Be3Sn3Se4Te2 (No. 156) by PBEsol (remark: doubtful: the gap is so narrow that the bands may be crossed or inverted) → theoretical lowest direct bandgap 0.758 eV
Al2Mn (No. 123) by PET-OMat-S (machine-learned potential) → cell volume per atom 16 Å³/atom
Zn3Hg2Se4Te (No. 160), at 4 GPa by r²SCANh → theoretical band gap 0.8 eV
SnFeMnV (No. 216) by HSE06 → formation energy per atom 0.6 eV/atom
CdZn3Be2Se2Te4 (No. 5) by r2SCAN → me* 0.16 m_0
Zn2IrCd (No. 119) by r2SCAN → resistivity–mean free path product in the basal plane 12.73 10⁻¹⁶ Ω m², c-axis resistivity scaling figure of merit (ρ0λ) 13.04 10⁻¹⁶ Ω m²
Ga2ZnIr3 (No. 123) by v2-sregTM → theoretical band gap 0.0 eV
Pb4MgSe3S2 (No. 71) by LDA (remark: doubtful: it includes the strain energy of another functional's geometry) → formation energy per atom -0.7 eV/atom